Calculated properties

At the HSE06 level, W replacing Hf in ZrHfO4 (space group Cmmm) shows a minimum W–O interatomic distance in charge state +2 of 1.91 Å, a W displacement from the ideal lattice site, charge state +2 of 0.01 Å, a minimum W–O interatomic distance in charge state +1 of 1.93 Å, a W displacement from the ideal lattice site, charge state +1 of 0.00 Å, a minimum W–O interatomic distance in charge state 0 of 2.03 Å and a W displacement from the ideal lattice site, charge state 0 of 0.00 Å.
According to HSE06, W at an interstitial site in HfO2 (space group Pca2_1) has a minimum W–O interatomic distance in charge state +6 of 1.82 Å, a minimum W–O interatomic distance in charge state +5 of 1.85 Å, a minimum W–O interatomic distance in charge state +4 of 1.92 Å, a minimum W–O interatomic distance in charge state +3 of 2.02 Å, a minimum W–O interatomic distance in charge state +2 of 2.03 Å and a minimum W–O interatomic distance in charge state +1 of 2.07 Å.